Relaxed structures from a DFT study of these cases:
- C on O's site with added H near the interface of amorphous HfO2 on amorphous InGaZnO4
- C on O's site near the interface of amorphous HfO2 on amorphous InGaZnO4

They can include metastable forms and reference structures, such as a clean host or a free molecule. Learned potentials proposed many of the starting structures, and made any amorphous part.

A periodic cell (CGa20HHf40In20O159Zn20, charge +1), relaxed in r2SCAN:
261
Lattice="11 0 0 0 11 0 0 0 26.3517" pbc="T T T"
O 7.845 1.087 0.069
O 6.046 8.457 0.125
In 1.716 9.366 0.212
O 5.16 0.113 0.49
O 4.39 5.76 0.458
Ga 0.909 4.38 0.723
O 3.418 8.314 0.698
In 9.507 2.238 0.838
Zn 5.261 2.054 0.925
O 10.434 5.703 0.927
O 0.185 8.064 1.114
O 7.672 9.82 1.538
Zn 7.002 7.622 1.624
O 7.209 5.539 1.651
In 1.923 1.073 1.917
In 4.79 9.611 1.853
In 9.715 9.623 1.874
O 0.748 10.364 1.863
O 0.829 2.9 2.031
O 1.859 5.421 1.989
Zn 7.285 0.651 2.059
O 3.688 2.198 2.147
Ga 9.005 5.601 2.246
In 3.632 6.651 2.226
O 6.583 2.483 2.355
Ga 0.631 6.807 2.42
O 8.807 7.537 2.368
O 9.257 3.755 2.55
O 9.241 0.99 2.666
Zn 6.121 4.302 2.681
O 5.36 7.796 2.801
Zn 2.928 3.804 2.863
O 3.197 10.485 2.973
O 1.938 7.869 3.142
O 4.508 4.902 3.437
O 5.927 10.883 3.389
Zn 4.4 1.063 3.602
Ga 1.496 9.622 3.591
O 10.476 6.003 3.667
Zn 8.159 2.617 3.766
In 0.098 3.928 3.803
O 10.367 9.425 4
O 1.226 0.611 4.164
O 7.709 5.975 4.531
In 9.153 7.651 4.544
In 10.212 0.599 4.581
O 2.001 3.998 4.575
In 5.81 7.158 4.74
Ga 6.904 10.362 4.835
O 3.664 6.817 4.911
O 7.303 8.625 4.981
O 9.972 2.8 5.136
O 6.847 3.174 5.092
O 8.282 0.538 5.343
O 3.85 1.778 5.307
In 3.661 4.792 5.533
O 1.875 9.327 5.56
Ga 7.278 4.764 5.849
In 2.379 0.43 5.93
Zn 5.508 2.119 6.083
Ga 3.035 7.958 6.15
O 6 0.035 6.314
O 5.643 5.558 6.27
H 1.697 2.474 6.539
O 9.826 7.604 6.551
O 4.811 8.389 6.689
O 0.469 0.71 6.915
Ga 10.446 3.2 6.943
Zn 0.475 8.496 6.902
Ga 7.759 0.906 7.139
C 1.012 2.108 7.325
O 8.282 4.828 7.402
O 10.928 4.942 7.379
O 3.262 4.472 7.547
O 1.954 7.348 7.494
Ga 4.99 10.032 7.49
Ga 9.553 6.181 7.675
Zn 5.604 6.859 7.725
O 3.248 10.619 7.68
O 6.445 2.145 7.759
O 9.14 2.13 7.842
Zn 1.663 5.489 8.08
O 8.556 10.495 8.053
In 10.331 0.396 8.686
O 7.282 7.169 8.658
O 0.53 9.479 8.724
In 7.731 3.423 8.964
O 5.862 10.346 9.031
Zn 1.913 2.187 9.081
O 4.521 6.389 9.233
Ga 2.353 9.938 9.193
Ga 4.144 4.474 9.255
In 7.607 9.101 9.269
Zn 5.453 1.337 9.423
O 10.194 6.699 9.382
O 3.869 2.611 9.517
O 3.634 8.863 9.948
O 6.051 4.422 10.012
O 2.373 5.348 10.078
Ga 10.878 8.329 10.094
O 1.995 0.388 10.198
O 7.098 1.922 10.336
Ga 3.139 7.091 10.488
O 9.999 0.986 10.595
O 8.986 3.947 10.588
In 6.308 6.526 10.567
O 9.277 9.076 10.634
Ga 9.616 5.659 10.816
O 1.345 2.686 10.933
O 1.395 7.914 11.045
O 6.47 8.689 11.066
Ga 4.894 9.742 11.105
O 4.96 0.571 11.227
In 8.167 0.581 11.436
In 3.333 1.793 11.511
Zn 0.644 0.59 11.648
Ga 1.698 4.348 11.622
O 8.164 6.415 11.629
Zn 6.685 3.292 11.74
O 4.501 6.7 11.841
O 0.002 5.152 11.895
O 3.502 3.875 12.097
In 9.811 3.149 12.423
In 8.584 8.41 12.59
O 0.237 9.905 12.578
O 4.226 9.353 12.795
O 7.877 2.123 12.929
Ga 4.42 5.203 12.881
Ga 1.051 8.29 12.961
O 6.154 4.513 13.137
O 7.957 10.429 13.082
O 2.586 0.952 13.265
O 10.763 1.542 13.259
O 10.387 7.426 13.322
O 2.003 6.666 13.433
Zn 5.534 8.238 13.53
O 1.221 3.888 13.578
Zn 7.754 5.736 13.698
O 7.216 7.571 13.863
O 9.393 4.549 13.963
Zn 10.31 10.686 14.013
Hf 0.227 5.667 14.111
Zn 3.265 10.293 14.143
Hf 1.452 2.106 14.466
Hf 7.421 0.94 14.672
O 4.238 5.5 14.706
O 1.836 8.834 14.728
O 5.658 2.241 15.089
Hf 2.975 7.118 15.264
O 4.702 8.19 15.342
Hf 5.647 4.22 15.405
O 8.988 10.863 15.411
O 0.684 0.297 15.526
O 7.34 5.155 15.646
O 8.451 2.336 15.74
O 6.084 10.812 15.749
O 2.905 2.607 15.833
O 1.644 5.63 15.824
O 0.128 2.786 15.931
O 10.194 5.993 15.884
O 3.342 10.716 16.041
Hf 9.175 4.256 16.192
Hf 4.518 1.241 16.531
Hf 10.026 1.158 16.588
Hf 1.307 9.717 16.72
Hf 5.834 9.022 16.79
O 7.513 8.034 16.933
O 2.391 7.839 17.132
O 10.791 8.249 17.123
O 5.378 4.298 17.343
Hf 0.582 6.397 17.43
Hf 1.763 3.352 17.465
O 10.873 4.333 17.648
O 10.481 10.596 17.837
O 5.083 7.404 17.933
O 5.85 1.475 18.036
O 8.301 4.628 17.963
Hf 9.037 8.756 18.14
Hf 6.742 6.108 18.166
O 9.335 1.99 18.304
O 3.465 2.277 18.256
O 2.255 10.261 18.346
O 2.103 5.142 18.547
O 5.091 9.93 18.52
O 1.025 1.972 18.637
O 7.955 10.403 18.562
Hf 3.542 8.498 19.013
Hf 5.204 3.218 19.148
O 8.113 7.19 19.206
Hf 9.821 3.8 19.311
O 10.588 6.127 19.318
Hf 9.66 0.435 19.642
Hf 6.303 0.26 19.74
Hf 2.553 0.845 19.673
O 5.845 5.29 19.719
O 1.667 7.778 19.689
O 9.977 8.909 19.984
O 6.837 2.513 20.149
O 4.551 1.283 20.369
Hf 1.386 5.769 20.366
O 0.503 0.177 20.611
O 8.644 4.804 20.564
O 2.988 9.931 20.613
O 0.429 4.036 20.722
O 4.263 7.603 20.664
O 9.685 2.216 20.764
O 4.153 3.84 20.79
O 8.098 0.188 20.92
Hf 9.265 6.731 20.913
Hf 0.801 9.127 21.031
O 2.265 2 21.372
O 5.974 9.939 21.441
Hf 4.672 5.728 21.59
Hf 7.511 3.559 21.715
O 0.171 7.04 21.751
Hf 0.378 2.242 21.862
O 7.887 7.856 21.853
O 2.549 5.937 21.986
Hf 4.177 9.235 22.249
Hf 4.111 2.343 22.314
O 6.514 5.225 22.295
Hf 7.883 9.806 22.391
O 2.08 8.701 22.602
O 10.049 9.579 22.573
O 4.024 0.232 22.837
O 6.147 2.424 22.86
O 8.969 5.712 22.884
O 5.085 7.413 23.098
O 8.685 2.947 23.248
O 4.153 4.302 23.217
Hf 1.543 6.974 23.442
O 0.611 0.839 23.457
O 0.394 3.415 23.515
Hf 7.242 6.762 23.547
O 8.494 0.16 24.01
O 7.242 8.792 24.121
O 3.24 2.123 24.284
Hf 9.709 4.446 24.316
Hf 10.381 10.456 24.359
O 3.933 9.284 24.526
O 6.101 0.332 24.583
Hf 7.285 2.025 24.564
O 0.099 6.053 24.602
O 2.962 6.365 24.713
Hf 4.106 0.259 24.86
O 5.885 5.871 24.885
O 0.606 8.669 24.874
Hf 1.202 2.103 25.002
Hf 4.03 4.394 25.182
O 8.478 6.38 25.292
Hf 4.58 7.455 25.333
O 8.276 3.614 25.624
O 5.591 3.09 25.681
Hf 10.158 7.323 25.848
Hf 7.266 10.053 25.788
O 10.767 0.871 25.916
O 10.774 3.421 25.937
O 9.292 9.29 25.885
O 2.293 3.712 26.018
O 2.369 0.417 26.129
Zn 6.979 4.955 26.182

A periodic cell (CGa20HHf40In20O159Zn20, charge +1), relaxed in r2SCAN:
261
Lattice="11 0 0 0 11 0 0 0 26.3517" pbc="T T T"
O 7.877 1.181 0.102
O 6.04 8.479 0.139
In 1.665 9.398 0.285
O 4.37 5.773 0.434
O 5.195 0.118 0.477
Ga 0.796 4.419 0.636
O 3.41 8.366 0.661
Zn 5.228 2.058 0.85
O 10.305 5.667 0.83
In 9.633 2.141 0.921
O 0.114 8.034 1.17
O 7.7 9.861 1.522
O 7.168 5.546 1.604
Zn 6.926 7.616 1.648
O 0.653 2.843 1.901
O 1.768 5.466 1.886
In 4.781 9.661 1.877
In 1.906 1.085 2.011
O 3.622 2.271 2.025
In 9.697 9.558 1.969
O 0.736 10.345 1.966
Zn 7.291 0.681 2.062
In 3.598 6.689 2.148
Ga 8.97 5.614 2.192
O 8.699 7.515 2.428
O 6.357 2.43 2.485
O 9.146 3.763 2.548
Ga 0.63 6.85 2.518
Zn 6.076 4.319 2.581
Zn 2.898 3.913 2.651
O 9.204 1.028 2.794
O 5.283 7.823 2.834
O 3.234 10.573 2.952
O 2.008 7.894 3.105
O 4.478 4.952 3.351
O 5.917 10.912 3.374
Zn 4.649 1.417 3.519
O 10.415 5.998 3.648
In -0.001 3.882 3.713
Ga 1.708 9.678 3.678
Zn 8.165 2.552 3.804
O 10.186 9.369 4.055
O 1.241 0.655 4.198
O 1.91 3.935 4.324
O 7.506 5.999 4.635
In 8.997 7.644 4.611
In 10.206 0.438 4.726
In 5.613 7.121 4.79
Ga 6.813 10.352 4.849
O 3.535 6.619 5.048
O 7.126 8.602 5.049
O 3.963 2.222 5.164
O 9.946 2.849 5.18
O 6.94 3.063 5.179
O 8.211 0.487 5.393
In 3.575 4.503 5.408
O 1.876 9.239 5.514
Ga 7.1 4.712 5.863
In 2.171 1.052 6.08
Zn 5.515 2.099 6.162
Ga 2.873 7.844 6.2
O 5.854 0.049 6.287
O 5.441 5.308 6.398
O 9.738 7.732 6.604
O 0.12 0.1 6.669
O 4.708 8.269 6.742
Zn 0.333 8.928 6.794
H 0.811 3.03 6.853
Ga 9.872 3.585 6.86
Ga 7.743 0.889 7.152
C 1.786 2.832 7.322
O 2.578 4.037 7.279
O 8.258 4.734 7.349
Ga 4.842 9.989 7.403
O 10.725 5.069 7.482
O 1.831 7.405 7.624
O 3.137 10.661 7.585
Zn 5.522 6.735 7.742
O 6.458 2.101 7.827
O 9.162 2.177 7.837
Ga 9.336 6.384 7.779
Zn 1.515 5.562 8.092
O 8.491 10.595 8.222
In 10.386 0.485 8.57
O 7.356 7.077 8.573
O 0.496 9.54 8.838
O 5.759 10.239 8.955
In 7.711 3.364 9.061
Ga 2.33 9.945 9.11
Zn 1.865 2.224 9.164
In 7.552 9.069 9.219
O 4.513 6.194 9.28
Zn 5.496 1.228 9.419
O 3.941 2.6 9.524
O 10.132 6.791 9.463
Ga 4.2 4.394 9.876
O 3.574 8.814 9.894
O 2.293 5.34 10.076
O 2.065 0.404 10.182
O 6.155 4.389 10.236
Ga 10.841 8.41 10.159
O 7.121 1.839 10.396
O 10.062 1.028 10.532
Ga 3.066 7.081 10.466
O 9.064 3.943 10.555
In 6.345 6.509 10.615
O 9.19 9.137 10.69
Ga 9.647 5.662 10.84
O 1.414 2.661 11.024
O 6.421 8.619 10.988
Ga 4.847 9.669 11.044
O 1.357 7.883 11.086
O 4.979 0.489 11.198
In 8.282 0.469 11.392
In 3.371 1.71 11.494
Zn 0.658 0.58 11.59
Ga 1.701 4.355 11.649
O 8.191 6.397 11.677
O 3.671 3.974 11.825
O 4.479 6.697 11.816
Zn 6.71 3.188 11.854
O 0.005 5.12 11.939
In 9.818 3.119 12.402
O 0.253 9.905 12.549
In 8.617 8.402 12.655
O 4.207 9.322 12.762
O 7.959 2.066 12.923
Ga 4.447 5.241 12.911
Ga 1.081 8.291 12.974
O 7.91 10.401 13.08
O 10.867 1.565 13.233
O 6.151 4.487 13.186
O 2.723 0.986 13.317
O 10.419 7.426 13.362
O 2.027 6.668 13.45
Zn 5.548 8.273 13.528
O 1.43 3.937 13.558
Zn 7.774 5.712 13.705
O 7.202 7.549 13.859
O 9.442 4.518 13.967
Zn 10.435 10.717 14.03
Hf 0.256 5.658 14.128
Zn 3.322 10.278 14.162
Hf 1.532 2.136 14.458
Hf 7.474 0.904 14.669
O 4.226 5.475 14.718
O 1.852 8.846 14.726
O 5.707 2.229 15.091
Hf 2.986 7.122 15.277
O 4.712 8.19 15.33
Hf 5.659 4.202 15.42
O 9.074 10.872 15.38
O 0.759 0.321 15.523
O 7.36 5.135 15.627
O 8.504 2.327 15.726
O 6.132 10.798 15.747
O 2.972 2.629 15.838
O 1.657 5.625 15.836
O 0.19 2.82 15.893
O 10.206 5.993 15.881
O 3.402 10.699 16.053
Hf 9.188 4.254 16.194
Hf 4.555 1.24 16.537
Hf 10.089 1.189 16.581
Hf 1.315 9.719 16.731
Hf 5.84 9.022 16.795
O 7.518 8.034 16.927
O 2.394 7.847 17.131
O 10.798 8.252 17.117
O 5.401 4.31 17.355
Hf 0.585 6.401 17.44
Hf 1.795 3.372 17.46
O 10.885 4.33 17.645
O 10.506 10.604 17.811
O 5.083 7.404 17.923
O 5.873 1.484 18.038
O 8.306 4.639 17.953
Hf 9.043 8.76 18.135
Hf 6.746 6.112 18.179
O 9.352 1.995 18.279
O 3.484 2.29 18.261
O 2.269 10.27 18.342
O 5.109 9.935 18.521
O 7.968 10.409 18.549
O 1.042 1.96 18.582
O 2.11 5.158 18.55
Hf 3.547 8.51 19.015
Hf 5.215 3.227 19.16
O 8.113 7.207 19.21
Hf 9.83 3.801 19.307
O 10.59 6.143 19.31
Hf 9.677 0.433 19.627
Hf 6.319 0.269 19.743
Hf 2.564 0.858 19.672
O 5.851 5.302 19.726
O 1.67 7.793 19.684
O 9.985 8.944 19.969
O 6.853 2.532 20.152
O 4.567 1.299 20.367
Hf 1.385 5.784 20.372
O 8.648 4.814 20.542
O 0.522 0.184 20.595
O 3 9.949 20.607
O 9.722 2.209 20.723
O 0.433 4.047 20.711
O 4.264 7.616 20.652
O 4.154 3.853 20.787
O 8.113 0.199 20.909
Hf 9.262 6.738 20.915
Hf 0.803 9.143 21.029
O 2.269 2.012 21.367
O 5.981 9.962 21.436
Hf 4.664 5.748 21.593
Hf 7.511 3.593 21.715
O 0.167 7.056 21.743
Hf 0.381 2.248 21.869
O 7.905 7.889 21.854
O 2.543 5.964 21.988
Hf 4.185 9.262 22.247
Hf 4.116 2.362 22.321
O 6.506 5.252 22.292
Hf 7.891 9.833 22.398
O 2.074 8.728 22.602
O 10.055 9.591 22.574
O 4.033 0.266 22.837
O 6.158 2.465 22.865
O 8.951 5.713 22.853
O 5.075 7.434 23.067
O 8.746 2.909 23.168
O 4.139 4.322 23.206
O 0.607 0.849 23.463
O 0.437 3.43 23.497
Hf 7.225 6.799 23.537
Hf 1.534 7.002 23.45
O 8.503 0.179 24.029
O 7.182 8.844 24.105
O 3.248 2.146 24.302
Hf 9.718 4.441 24.257
Hf 10.388 10.444 24.375
Hf 7.329 2.055 24.541
O 3.97 9.31 24.482
O 6.11 0.392 24.6
O 0.086 6.062 24.586
O 2.957 6.399 24.703
Hf 4.112 0.272 24.868
O 5.853 5.919 24.859
O 0.617 8.673 24.907
Hf 1.212 2.087 25.012
Hf 3.992 4.421 25.169
O 8.433 6.495 25.247
Hf 4.576 7.498 25.314
O 8.209 3.723 25.458
O 5.578 3.156 25.683
Hf 10.131 7.333 25.837
Hf 7.267 10.081 25.794
O 10.81 0.807 25.942
O 10.699 3.367 25.872
O 9.277 9.292 25.855
O 2.226 3.768 25.98
O 2.383 0.415 26.139
Zn 6.936 4.983 26.133

A periodic cell (CGa20HHf40In20O159Zn20, charge +4, net moment 1 μB), relaxed in r2SCAN:
261
Lattice="11 0 0 0 11 0 0 0 26.3517" pbc="T T T"
O 7.793 1.081 0.061
O 6.011 8.415 0.121
In 1.731 9.345 0.206
O 5.193 0.02 0.406
Ga 0.799 4.44 0.644
O 3.416 8.22 0.695
In 9.474 2.203 0.787
O 4.41 5.209 0.803
Zn 5.314 1.931 0.865
O 10.35 5.704 0.871
O 0.179 8.038 1.117
O 7.209 5.646 1.612
O 7.621 9.796 1.556
Zn 6.999 7.704 1.668
Zn 3.223 3.928 1.789
In 4.763 9.619 1.844
In 1.875 1.074 1.913
O 0.788 2.903 1.949
In 9.704 9.646 1.861
O 0.771 10.327 1.875
O 3.684 2.11 2.044
O 1.758 5.399 2.018
Zn 7.281 0.66 2.054
Zn 5.879 4.391 2.2
Ga 8.98 5.62 2.204
O 6.531 2.561 2.29
In 3.585 6.661 2.316
O 8.805 7.548 2.438
O 9.179 3.748 2.465
Ga 0.585 6.832 2.461
O 9.238 0.927 2.621
O 5.312 7.815 2.834
O 3.192 10.514 2.947
O 1.937 7.824 3.209
O 5.843 0.008 3.347
O 4.351 4.738 3.339
In 0.033 3.862 3.608
Ga 1.565 9.636 3.583
Zn 4.28 1.161 3.658
Zn 8.004 2.695 3.654
O 10.43 5.933 3.656
O 10.405 9.39 3.981
O 1.217 0.787 4.136
In 10.177 0.492 4.593
In 9.105 7.701 4.56
O 7.539 6.109 4.747
In 5.766 7.308 4.815
Ga 6.821 10.462 4.774
O 9.97 2.769 5.014
O 3.723 6.652 4.957
O 7.271 8.746 4.976
O 6.935 3.11 5.205
O 1.562 4.154 5.197
O 8.209 0.577 5.316
In 3.886 4.498 5.306
O 3.746 2.118 5.353
O 2.062 9.424 5.439
Ga 7.158 4.757 5.896
In 2.129 0.614 6.032
Ga 2.943 7.893 6.037
Zn 5.483 2.115 6.143
O 5.849 0.081 6.25
C 1.458 4.425 6.444
O 9.83 7.667 6.539
O 5.507 5.2 6.571
O 0.098 10.989 6.584
Ga 9.793 3.453 6.665
O 4.747 8.294 6.726
Zn 0.369 8.921 6.763
Ga 7.733 0.884 7.099
O 0.329 4.495 7.086
O 2.517 4.685 7.099
O 8.555 4.805 7.276
O 1.747 7.505 7.356
Ga 4.882 10.016 7.406
H 1.432 1.998 7.615
O 3.177 10.689 7.659
O 6.501 2.133 7.799
O 9.202 2.143 7.78
Ga 9.046 6.637 7.801
Zn 5.454 6.736 7.773
O 8.497 10.532 8.08
In 10.372 0.395 8.509
Zn 1.388 6.082 8.54
O 7.376 7.15 8.514
O 0.554 9.517 8.837
O 5.765 10.312 8.958
Zn 2.03 2.19 9.068
In 7.777 3.343 9.071
O 10.368 6.623 9.249
Ga 2.365 9.941 9.182
In 7.534 9.154 9.255
Zn 5.509 1.296 9.397
O 3.948 2.693 9.368
O 4.579 6.244 9.389
Ga 4.307 4.423 9.895
O 3.624 8.822 9.928
O 2.308 5.478 10.142
O 2.087 0.413 10.208
O 6.232 4.401 10.247
Ga 10.89 8.395 10.161
O 7.147 1.844 10.391
O 10.078 0.932 10.454
O 9.197 3.89 10.488
O 9.225 8.996 10.616
In 6.389 6.529 10.718
Ga 3.157 7.149 10.676
Ga 9.721 5.624 10.754
O 1.462 2.747 10.851
O 6.424 8.656 10.978
O 1.389 7.918 11.117
Ga 4.881 9.754 11.064
O 4.964 0.585 11.17
In 8.317 0.509 11.424
In 3.333 1.751 11.5
Zn 0.644 0.525 11.57
Ga 1.707 4.375 11.638
O 8.301 6.413 11.565
O 3.71 3.995 11.775
Zn 6.701 3.158 11.876
O 0.027 5.153 11.931
O 4.546 6.721 11.943
In 9.826 3.148 12.429
O 0.18 9.866 12.545
In 8.697 8.393 12.653
O 4.239 9.371 12.756
O 7.975 2.067 12.933
Ga 4.466 5.2 12.958
Ga 1.072 8.294 13.027
O 7.983 10.385 13.076
O 10.881 1.55 13.157
O 6.179 4.476 13.195
O 2.688 0.967 13.288
O 2.054 6.656 13.448
O 10.442 7.407 13.42
O 1.442 3.902 13.513
Zn 5.545 8.257 13.52
Zn 7.811 5.698 13.749
O 7.21 7.502 13.732
O 9.451 4.525 13.973
Zn 10.399 10.733 14.027
Hf 0.28 5.641 14.147
Zn 3.33 10.28 14.165
Hf 1.522 2.109 14.463
Hf 7.474 0.897 14.696
O 1.869 8.835 14.727
O 4.232 5.428 14.752
O 5.709 2.212 15.09
Hf 3.006 7.099 15.29
O 4.734 8.162 15.315
Hf 5.69 4.181 15.441
O 9.066 10.869 15.41
O 0.744 0.312 15.513
O 8.493 2.322 15.744
O 7.376 5.141 15.655
O 6.127 10.777 15.744
O 2.96 2.606 15.822
O 1.669 5.599 15.839
O 0.162 2.824 15.858
O 10.222 5.974 15.894
O 3.389 10.683 16.05
Hf 9.205 4.24 16.217
Hf 4.549 1.219 16.528
Hf 10.092 1.182 16.604
Hf 1.307 9.702 16.727
Hf 5.844 9.002 16.799
O 7.525 8.019 16.927
O 2.398 7.827 17.128
O 10.807 8.232 17.129
Hf 1.8 3.358 17.449
O 5.411 4.297 17.366
Hf 0.597 6.382 17.454
O 10.893 4.304 17.654
O 10.495 10.583 17.827
O 5.083 7.38 17.92
O 5.865 1.457 18.028
O 8.319 4.629 17.975
Hf 9.048 8.743 18.139
O 3.481 2.273 18.246
Hf 6.759 6.098 18.181
O 9.351 1.992 18.297
O 2.268 10.23 18.339
O 1.039 1.909 18.525
O 5.102 9.909 18.525
O 2.118 5.136 18.555
O 7.967 10.39 18.564
Hf 3.545 8.478 19.004
Hf 5.213 3.202 19.14
O 8.12 7.189 19.213
Hf 9.827 3.806 19.324
O 10.601 6.1 19.33
Hf 9.654 0.43 19.632
Hf 2.547 0.833 19.639
Hf 6.311 0.246 19.735
O 5.875 5.276 19.743
O 1.674 7.755 19.692
O 9.989 8.864 19.991
O 6.849 2.502 20.131
O 4.553 1.282 20.352
Hf 1.397 5.747 20.382
O 0.496 0.163 20.599
O 8.655 4.816 20.579
O 2.975 9.923 20.607
O 9.688 2.206 20.747
O 4.128 3.849 20.75
O 0.448 4.006 20.713
O 4.271 7.6 20.66
O 8.101 0.173 20.921
Hf 9.278 6.751 20.919
Hf 0.806 9.107 21.035
O 2.253 1.989 21.33
O 5.964 9.944 21.44
Hf 4.679 5.718 21.556
Hf 7.498 3.564 21.689
Hf 0.373 2.212 21.849
O 0.191 7.016 21.775
O 7.874 7.855 21.871
O 2.565 5.924 22.011
Hf 4.163 9.259 22.213
Hf 4.095 2.348 22.26
O 6.5 5.227 22.324
Hf 7.868 9.815 22.403
O 2.085 8.672 22.611
O 10.035 9.558 22.585
O 3.986 0.262 22.812
O 6.132 2.418 22.816
O 8.965 5.729 22.888
O 5.06 7.423 23.099
O 8.683 2.93 23.2
O 4.165 4.303 23.172
O 0.606 0.826 23.463
O 0.405 3.402 23.496
Hf 7.227 6.766 23.529
Hf 1.572 6.943 23.459
O 8.493 0.15 24.016
O 7.182 8.787 24.125
O 3.212 2.182 24.266
Hf 9.715 4.418 24.252
Hf 10.373 10.441 24.36
O 6.1 0.301 24.509
Hf 7.259 2.011 24.514
O 3.917 9.33 24.488
O 0.109 6.031 24.608
Hf 4.106 0.318 24.819
O 2.995 6.346 24.833
O 0.605 8.659 24.881
Hf 1.187 2.085 24.995
O 5.782 5.858 24.968
Hf 4.07 4.324 25.118
Hf 4.581 7.562 25.216
O 8.441 6.441 25.268
O 5.547 2.938 25.578
O 8.245 3.625 25.563
Hf 10.153 7.338 25.823
Hf 7.218 10.046 25.782
O 10.764 0.855 25.931
O 10.74 3.402 25.889
O 9.274 9.294 25.905
O 2.368 0.399 26.097
O 2.289 3.718 26.087
Zn 7.116 5.081 26.119
